Simulation summary

| crystal | system | method | remark | area-normalised count of contacts from film oxygen to electrode molybdenum [per nm²] | shortest O(film)–Mo(electrode) distance [Å] | interatomic distance averaged over O(film)···Mo(electrode) contacts [Å] | area-normalised count of contacts from film lanthanum to electrode molybdenum [per nm²] | shortest La(film)–Mo(electrode) distance [Å] | interatomic distance averaged over La(film)···Mo(electrode) contacts [Å] |
|---|---|---|---|---|---|---|---|---|---|
| ferroelectric Pca2_1 Hf0.5Zr0.5O2(001) film sandwiched between Mo(110) electrodes under short-circuit conditions | 8 cation planes thick, ordered alloy, bcc Mo strained to fit the film, abrupt single-domain model, polarization counted from cubic fluorite, with La in place of all the outermost cations and 1/2 O removed for each outermost cation at its top interface, polarized toward the top interface, at the interface that the polarization points toward | r2SCAN+rVV10 | not checked against measurements; the film reconstructed here | 7.6 | 2.08 | 2.24 | 34.1 | 3.04 | 3.62 |